Calculated properties

formula & space group & case & method & remark & result \\
\hline
Ag$_{3}$Al & C2/c & - & r2SCAN+D3(BJ) & - & density of states within about 0.2 eV of the Fermi level 0.249 states/eV per atom \\
NbVSi & Pnma & (001) surface, 7.9 Å film & DFT (r2SCAN) & doubtful: the average over energy may be far from the value at the Fermi level itself, and can even change the other way & density of states within about 0.2 eV of the Fermi level 0.688 states/eV per atom \\
In$_{6}$P$_{2}$AsSb$_{3}$ & Pm & neutral Sb antisite on the In site (site 6 of 6), 24-atom cell & hybrid DFT (HSE06) & - & calculated gap between filled and empty levels 0.000 eV \\
Sc$_{8}$As$_{3}$PSe$_{4}$ & R$\bar{3}$m & B atom occupying a Se lattice site (site 1 of 2), 1 in 8 & r2SCAN+SOC & - & density of states within about 0.4 eV of the Fermi level 0.308 states/eV per atom \\
Sr$_{5}$Ag$_{2}$In & Fmmm & neutral In antisite on the Ag site (site 2 of 2), 32-atom cell, from the pure elements & vdW-DF3-opt2 & doubtful: it includes the strain energy of another functional's geometry & defect formation energy -0.15 eV \\
Pt2AuAg8 & C2/m & (001) surface, 12.2 Å film & PET-OMAD-S (machine-learned potential) & - & surface energy 1.57 J/m² \\
RhNi4Cu4 & I4/mmm & (001) surface, 5.3 Å film & DFT (r2SCAN) & - & net moment 0.44 μB per atom \\
Ti6NbBi & Amm2 & - & hybrid DFT (HSE06) & - & volume 18.0 Å³ per atom \\